compound; system; theory; remark; As 3d CLS vs. the mean BE in the defect-free In₀.₅Ga₀.₅As interior [eV]
overlayer of Al₂O₃ on (001)-oriented In₀.₅Ga₀.₅As terminated by arsenic atoms; "As atom (bonded to 1 As at 2.49 Å, 1 Ga at 2.53 Å and 2 In at 2.67 Å; 2.4 Å from the defect's centre; 6.9 Å into the In0.5Ga0.5As from the interface) at a Ga vacancy (charge +1; 8.4 Å into the In0.5Ga0.5As from the interface) in a stack"; HSE06 ΔSCF; "atoms' shifts narrowly missed their lab check; one small model of the interface; the alloy is an ordered stand-in; atoms move off their sites"; 0.57